GGA-PBE run on L12 PtNi3, using the PtCu3 cell parameters finished: spin polarization ratio near the Fermi energy = -75.30 %, max. atomic spin moment ms = 0.758 Bohr magnetons, polarization-averaged intraband plasma energy = 6.200 eV, bulk resistivity × MFP, directional mean = 5.149 10⁻¹⁶ Ω m²
GGA-PBE run on FePtCoNi (Pmmm) finished: enthalpy of formation = -0.15 eV/atom